Computed values

formula & system & functional & remark & atoms-in-molecules (AIM) charge on Hf in the ground state [e] & final-state partial charge on Hf from Bader analysis, including the charge of the core hole [e] \\
\hline
F-terminated amorphous HfO₂ (6.7 F nm⁻²) & surface Hf atom (bonded to 5 O and F, and to Cl of the adsorbate; 3.4 Å below the adsorbate-free surface's top heavy atom) beside reacted Si2Cl6 (split into Cl5FSi2 (with F from the slab, on Hf) and Cl (on Hf)), coverage 0.84 per nm² & r2SCAN on r2SCAN+rVV10 geometries & one small patch, and a learned potential made the glass; the surface is metastable, as it has a lower form; other products may be lower & 2.62 & 2.76 \\